Calculated properties

Q: What does harmonic transition-state theory on optB88-vdW//rev-vdW-DF2 give for the reaction Mo((CH3)3CN)2Cl2* → Mo(CH3C(CH2)(CH3)N)((CH3)3CN)Cl2* + H* on Mo(110) precovered with 6.8 N per nm² (1.75 nm² cell) (remark: the same calculation in rev-vdW-DF2 missed its lab check on clean surfaces' barriers; the surface itself rearranges; the layer rearranges into a higher form than its reference, and a lower one may exist; it may split as it lands)?
A: The lg(k_fwd/s⁻¹) at 200 °C is 2.3, the lg(k_fwd/s⁻¹) at 300 °C is 4.1 and the lg(k_fwd/s⁻¹) at 400 °C is 5.4.

Task: estimate the harmonic transition-state theory on RPBE//rev-vdW-DF2 result for the loss of one H atom from adsorbed CH2NH to the Ru(10-15) surface, leaving CH2N* and H*.
Answer: lg(k_fwd/s⁻¹) at 200 °C 2.2, lg(k_fwd/s⁻¹) at 300 °C 4.2, lg(k_fwd/s⁻¹) at 400 °C 5.6, log10 kb (s⁻¹ per site, unit coverages) at 300 °C 3.2 and log10 γ at 300 °C, γ = reaction probability per gas-surface collision -0.1

Q: What does harmonic transition-state theory on RPBE//rev-vdW-DF2 give for the reaction NHNH* → NHN* + H* on Ir(111)?
A: The lg(k_fwd/s⁻¹) at 200 °C is 5.2, the lg(k_fwd/s⁻¹) at 300 °C is 6.6, the lg(k_fwd/s⁻¹) at 400 °C is 7.5, the log10 kb (s⁻¹ per site, unit coverages) at 300 °C is 4.3 and the log10 γ at 300 °C, γ = reaction probability per gas-surface collision is -0.3.

Q: What does harmonic transition-state theory on optB88-vdW//rev-vdW-DF2 give for Rh(PF3)2(ads) → Rh(PF3)(ads) + PF3(ads) on Rh(211) (remark: the same calculation in rev-vdW-DF2 missed its lab check on barriers; the saddle is mainly another motion than the bond's breaking)?
A: The lg(k_fwd/s⁻¹) at 200 °C is 11.3, the lg(k_fwd/s⁻¹) at 300 °C is 11.5, the lg(k_fwd/s⁻¹) at 400 °C is 11.6 and the log10 kb (s⁻¹ per site, unit coverages) at 300 °C is 10.2.

Q: What does harmonic transition-state theory on r2SCAN+rVV10//rev-vdW-DF2 give for the surface reaction MoO2Br2* + Si* → MoO2Br* + SiBr* on the Si-terminated (112) surface of tetragonal MoSi2 (remark: the same calculation in rev-vdW-DF2 missed its lab check on barriers)?
A: The 200 °C forward rate constant per site at unit coverages, log10(k/s⁻¹) is 2.8, the 300 °C forward rate constant per site at unit coverages, log10(k/s⁻¹) is 4.4 and the 400 °C forward rate constant per site at unit coverages, log10(k/s⁻¹) is 5.5.

Q: What does harmonic transition-state theory on r2SCAN+rVV10//rev-vdW-DF2 give for the reaction CH3CH2C* → CH3CHC* + H* on Ni/Si-terminated NiSi(111) (remark: the same calculation in rev-vdW-DF2 missed its lab check on barriers)?
A: The lg(k_fwd/s⁻¹) at 200 °C is 6.9, the lg(k_fwd/s⁻¹) at 300 °C is 7.9, the lg(k_fwd/s⁻¹) at 400 °C is 8.6 and the log10 kb (s⁻¹ per site, unit coverages) at 300 °C is 3.7.